Calculated properties

We ran the study of doping limits (r²SCAN, against HSE06's band edges) on MgSn2O5 (space group Cmcm) and found that its n-type doping limit below the conduction-band bottom is -0.589 eV and its p-type doping limit above the valence-band top is 1.73 eV.

When PtIn15Se16S8 (space group Cm) is calculated with HSE06, the computed band gap is 1.4 eV.

When Zr2ReIn (space group P4/mmm) is calculated with r²SCAN, Reuss's bound at 300 K, the Reuss bulk modulus at 300 K by r2SCAN is 125.1 GPa.

When ScMoO4 (space group Pbcn) is calculated with r²SCAN+U, the largest atomic moment is 0.55 μB, the magnetisation is 0.00 T and the lead of parallel spins over the best other order is -1 meV per magnetic atom.

When NdBiO2Cl2 (space group P4/nmm) is calculated with HSE06 (remark: 4f levels left out), the computed band gap is 3.8 eV.

We ran r2SCAN on the (100) surface of Ag16MgCd7Si8S32 (space group Cm) and found that its surface energy is 0.2 J/m².

When the (121) surface of TbScS3 (space group Pnma) is calculated with r2SCAN, the surface energy is 0.7 J/m².

When the (13-1) surface of Zr2Ni6Cu (space group C2/m) (without spin polarization) is calculated with r2SCAN, the work function is 4.1 eV.

We ran r2SCAN on Na7Sr8CaMn8H48 (space group F222) and found that its shear modulus is 23 GPa and its Young's modulus is 58 GPa.

We ran r²SCAN+U on a neutral O-site vacancy in wolframite-type MgWO4 and found that its change of the net moment by a vacancy is 0.00 μB.

We ran r2SCAN on the (150) surface of CuPtAsS2 (space group Cmc21) and found that its work function is 5.3 eV.

When Sn on the Te site in chalcopyrite CuAlTe2 is calculated with r²SCAN, against HSE06's band edges, the defect's acceptor level, above the valence-band top is 0.95 eV and the defect's deepest level, from the nearer band edge is 0.95 eV.